Task: estimate the optB88-vdW result for O6 Si2 Ti1 (#21).
Answer: directional harmonic mean hole mass ⟨1/mh*⟩⁻¹ 2.006 m0

Task: estimate the DFT-PBEsol result for In2GaAlP4 (I-4).
Answer: directional harmonic mean hole mass ⟨1/mh*⟩⁻¹ 0.217 m0

Task: estimate the GFN1-xTB (tight binding) result for 2H-SiGe.
Answer: directional harmonic mean hole mass ⟨1/mh*⟩⁻¹ 0.268 m0

Q: What does PW91 give for lead zirconium oxide (#99) ((001) biaxial strain, ε = -2%)?
A: The directional harmonic mean hole mass ⟨1/mh*⟩⁻¹ is 0.542 m0.

Task: estimate the PBE+D3(BJ) result for CsRbBr2 (P4/mmm) (on the lattice of CsRbCl2) (remark: doubtful).
Answer: directional harmonic mean hole mass ⟨1/mh*⟩⁻¹ 1.221 m0

Task: estimate the DFT-PBEsol result for Al3 Ga1 O6 (#146).
Answer: directional harmonic mean hole mass ⟨1/mh*⟩⁻¹ 1.797 m0

Q: What does DFT-PBEsol give for Mg1 O8 Zn7 (#156) ((0001) biaxial strain, ε = -2%)?
A: The directional harmonic mean hole mass ⟨1/mh*⟩⁻¹ is 0.572 m0, the E_strain is 6.761 meV per atom and the mean in-plane stress (negative in compression) is -4.433 GPa.

Q: What does DFT-PBEsol give for hafnium titanate (#12) ((001) biaxial strain, ε = +1.5%) (remark: doubtful)?
A: The directional harmonic mean hole mass ⟨1/mh*⟩⁻¹ is 2.660 m0.

Q: What does mBJ give for Al4 As3 P1 (#160)?
A: The directional harmonic mean hole mass ⟨1/mh*⟩⁻¹ is 0.350 m0.

Q: What does DFT-r2SCAN give for Al2 In1 N4 Y1 (#25)?
A: The directional harmonic mean hole mass ⟨1/mh*⟩⁻¹ is 0.423 m0.

Task: estimate the DFT-PBE result for ScHf2TaO8 (I-4) (+3% biaxial strain in the (001) plane, other dimensions held) (remark: doubtful).
Answer: directional harmonic mean hole mass ⟨1/mh*⟩⁻¹ 1.809 m0

Q: What does WC give for Al3 As1 Sb2 (#156)?
A: The directional harmonic mean hole mass ⟨1/mh*⟩⁻¹ is 0.179 m0.

Q: What does rev-vdW-DF2 give for Cd1 Ge1 O4 Sn2 (#8) (remark: doubtful)?
A: The directional harmonic mean hole mass ⟨1/mh*⟩⁻¹ is 1.658 m0.

Task: estimate the DFT-PBE result for Hf1 O6 Pb2 Zr1 (#160) (remark: doubtful).
Answer: directional harmonic mean hole mass ⟨1/mh*⟩⁻¹ 0.933 m0

Task: estimate the DFT-PBEsol result for Ba1 O6 Sr1 Ti1 Zr1 (#84) (remark: doubtful).
Answer: directional harmonic mean hole mass ⟨1/mh*⟩⁻¹ 1.243 m0

Q: What does WC give for a two-dimensional crystal of cadmium diiodide (under an in-plane biaxial strain of +2%)?
A: The directional harmonic mean hole mass ⟨1/mh*⟩⁻¹ is 0.659 m0.